At the PBEsol level, the band of the symmetric C-H stretch of CH3 bonded to N (2 modes per cell) at the reacting site after the step O-SiMe3* + Sn(NMe2)4 → O-Sn(NMe2)3* + SiMe3(NMe2) (earlier: SiMe3(NMe2) binds at O-H and loses NMe2 as HNMe2) on α-cristobalite SiO2(101) surface with 4.9 single silanol groups per nm² (cell area 1.6 nm²) (remark: such values missed their lab check in r2SCAN+rVV10; the product may have lower forms) shows an intensity-weighted centroid of the harmonic frequencies of 2897 1/cm.